Calculated properties

cubic TaV [Pm-3m, no. 221] (m/n superlattice, m = 1, n = 1) was studied in WC, where its density of states within about 0.4 eV of the Fermi level equals 1.623 states/eV per atom, its Drude plasma energy (mean over directions) equals 8.215 eV and its resistivity times mean free path, ρλ (mean over directions) equals 3.840 10⁻¹⁶ Ω m². monoclinic Ag<sub>3</sub>Tl<sub>3</sub>TeSe<sub>5</sub> [Cm, no. 8] was studied in hybrid DFT (HSE06) (remark: doubtful: it includes the strain energy of another functional's geometry), where its formation energy equals -0.12 eV/atom. monoclinic Pb<sub>2</sub>Sn<sub>2</sub>S<sub>3</sub>Se [Cm, no. 8] was studied in DFT (r2SCAN), where its lowest optical phonon at the zone centre (negative if imaginary) equals -53.29 cm⁻¹. Within r2SCANh, tetragonal ordered Cd<sub>0.5</sub>Zn<sub>0.5</sub>O [P-4m2, no. 115] is found to have a computed smallest direct gap of 1.153 eV. rhombohedral In<sub>2</sub>Al<sub>2</sub>N<sub>3</sub>As [R3m, no. 160] was studied in PBEsol+SOC, where its volume equals 15.3 Å³/atom. TaIrCu [Cmcm] was studied in OFR2, where its volume equals 15.0 Å³/atom. Within DFT (PBEsol), monoclinic Cs<sub>2</sub>AgAuCd<sub>2</sub>Se<sub>4</sub> [C2/m, no. 12] is found to have a longitudinal speed of sound in a polycrystal of 2.221 km/s, a transverse speed of sound in a polycrystal of 1.151 km/s and an elastic Debye temperature of 123.7 K. hexagonal LaSeF [P6<sub>3</sub>mc, no. 186] was studied in DFT (PBEsol) (remark: without LO-TO splitting), where its highest zone-center phonon equals 246 cm-1. orthorhombic AlBN<sub>2</sub> [Pmn2<sub>1</sub>, no. 31] (+1% (100) biaxial strain) was studied in PET-OMAD-S (machine-learned potential), where its energy relative to the unstrained cell equals 3.068 meV/atom and its mean in-plane stress, positive in tension equals 6.074 GPa. YRuGa [P-62m] (on the lattice of ScRuGa) was studied in MS0, where its density of states within about 0.2 eV of the Fermi level equals 0.613 states/eV per atom. tetragonal NaCuMgSnSe<sub>4</sub> [I-4, no. 82] was studied in HISS, where its computed smallest direct gap equals 2.116 eV and its hole mass (harmonic mean over directions) equals 0.950 m_e. monoclinic GaIn<sub>2</sub>SbTe<sub>6</sub> [Pm, no. 6] was studied in r2SCAN+rVV10 (remark: without LO-TO splitting), where its highest zone-center phonon equals 182 cm-1.